1. α-cristobalite SiO2(101) surface with 4.9 single silanol groups per nm², band of the symmetric C-H stretch of CH3 bonded to O (2 modes per cell) at the reacting site after the step O-Hf(OMe)3* + H2O → O-Hf(OH)(OMe)2* + MeOH (earlier: Hf(OMe)4 monomer binds at O-H and loses OMe as MeOH), simulation cell of 1.6 nm²: GGA-PBEsol (remark: not checked against measurements; the product may have lower forms) infrared intensity (per cell, field normal to the surface) 65 km/mol